Simulation summary

When NbVSr<sub>2</sub>O<sub>6</sub> (space group C2/m) (non-spin-polarized) is calculated with rev-vdW-DF2 (remark: doubtful: it includes the strain energy of another functional's geometry), the energy relative to the ferromagnetic start is 27.03 meV per V atom.